Simulation summary

- tetragonal Al₄PbCaSe₈ (#89): GGA-PBE hole mass (harmonic mean over directions) 1.083 m_e
- MgCd3S2Se2 (Amm2), +2.4% biaxial strain in the (010) plane: PBE+D3(BJ) hole mass (harmonic mean over directions) 0.313 m_e, energy relative to the unstrained cell 7.041 meV/atom, mean in-plane stress, positive in tension 1.931 GPa
- Sc3InAlN5 (I4mm), +1% biaxial strain in the (110) plane: GGA-PBE hole mass (harmonic mean over directions) 0.342 m_e
- rhombohedral ordered CdS₀.₆Se₀.₄ (#160), +1.5% uniaxial deformation along [0001]: GGA-PBEsol hole mass (harmonic mean over directions) 0.240 m_e, energy relative to the unstrained cell 1.044 meV/atom, uniaxial stress, positive in tension 0.992 GPa
- tetragonal GeSc₂Se₂Te₂ (#119), -3.6% isotropic strain within the (001) plane: r²SCAN hole mass (harmonic mean over directions) 0.147 m_e, energy relative to the unstrained cell 36.36 meV/atom, mean in-plane stress, positive in tension -6.715 GPa
- monoclinic Al₂GaBN₄ (#6): rSCAN hole mass (harmonic mean over directions) 0.681 m_e
- tetragonal ordered Cd₀.₅Mg₀.₃₇₅Zn₀.₁₂₅Te (#119): GGA-PBEsol hole mass (harmonic mean over directions) 0.237 m_e
- KLiTa2O6 (R3): GGA-PBE (remark: doubtful) hole mass (harmonic mean over directions) 1.947 m_e
- tetragonal Ti₂La₃N₃O₄ (#119), +2% uniaxial deformation along [110], cell otherwise fixed: GGA-PBE hole mass (harmonic mean over directions) 0.596 m_e, energy relative to the unstrained cell 4.519 meV/atom, uniaxial stress, positive in tension 5.549 GPa
- BaSrHfTiO6 (Cm), +2% uniaxial strain along [001], other dimensions held: r²SCAN (remark: doubtful) hole mass (harmonic mean over directions) 1.304 m_e, energy relative to the unstrained cell 4.975 meV/atom
- hexagonal scandium nitride (ScN) (#194): vdW-DF-cx hole mass (harmonic mean over directions) 0.333 m_e
- germanium selenide (GeSe), freestanding sheet, with the lattice vectors of GeS: rVV10 (remark: doubtful: it relaxed to a cell whose proportions differ from the given one's by over 8%) hole mass (harmonic mean over directions) 0.155 m_e
- triclinic ordered InSe₀.₅S₀.₅ (#2): PBE+D3 hole mass (harmonic mean over directions) 0.316 m_e
- rhombohedral ordered ZnSn₀.₅Ge₀.₅O₃ (#146), +1.5% isotropic strain within the (0001) plane: LDA hole mass (harmonic mean over directions) 3.452 m_e, mean in-plane stress, positive in tension 6.206 GPa
- monoclinic ordered Mg₀.₂₅Cd₀.₁₂₅Zn₀.₆₂₅O (#8), under biaxial strain of +1% in the (001) plane, other dimensions fixed: LDA hole mass (harmonic mean over directions) 0.786 m_e, energy relative to the unstrained cell 2.271 meV/atom, mean in-plane stress, positive in tension 2.981 GPa
- SbBN2 (P-3m1), +1.5% uniaxial strain along [0001]: rev-vdW-DF2 hole mass (harmonic mean over directions) 0.591 m_e, energy relative to the unstrained cell 0.163 meV/atom, uniaxial stress, positive in tension 0.378 GPa